DFT results

compound & space group & case & functional & result \\
\hline
Pt$_{2}$AgAu intermetallic & P4mm, #99 & Mössbauer signal from 197Au nuclei & r2SCAN meta-GGA & quadrupolar splitting for Au 0.28 mm/s; electric field gradient V$_{zz}$ at Au 2.68 ×10²¹ V/m²; asymmetry parameter of the electric field gradient at Au 0.00 \\
tin(II) monofluorophosphate & P2$_{1}$/c, #14 & - & r2SCAN+rVV10 and r2SCAN & hole-polaron mass m$_{pol}$ 6.0 mₑ \\
Ba$_{2}$IrPtSn$_{4}$ intermetallic & Amm2, #38 & - & r2SCAN meta-GGA & electric field gradient V$_{zz}$ at Ir -10.5 ×10²¹ V/m²; asymmetry parameter of the electric field gradient at Ir 0.84; Ir NQCC (absolute value) 207 MHz; highest pure quadrupole resonance frequency of iridium 115 MHz; electric field gradient V$_{zz}$ at Pt 8.51 ×10²¹ V/m²; asymmetry parameter of the electric field gradient at Pt 0.99 \\
Ni$_{8}$RhIr$_{2}$ intermetallic & C2/m, #12 & - & r2SCAN meta-GGA & electric field gradient V$_{zz}$ at Ir -0.92 ×10²¹ V/m²; asymmetry parameter of the electric field gradient at Ir 0.72; Ir NQCC (absolute value) 18.1 MHz; highest pure quadrupole resonance frequency of iridium 9.81 MHz \\
YIr$_{2}$(111)/BaCO$_{3}$(100) interface & - & - & r2SCAN+rVV10 & interface dipole Δ 1.05 eV \\
CsRbMnBr4 & P21/m & - & r2SCAN+SOC & orbital moment of Mn with magnetisation in the [1 0 0.77] direction 0.015 Bohr magnetons; m$_{orb}$(Mn) for M ∥ b 0.014 Bohr magnetons \\
Rb3MnH6 & Fm-3m & - & r2SCAN meta-GGA & formation enthalpy -0.21 eV/atom \\
K6Au2I3Cl & C2/m & 197Au Mössbauer spectrum & r2SCAN+rVV10 & quadrupolar splitting for Au -0.32 mm/s; electric field gradient V$_{zz}$ at Au -3.06 ×10²¹ V/m²; asymmetry parameter of the electric field gradient at Au 0.06 \\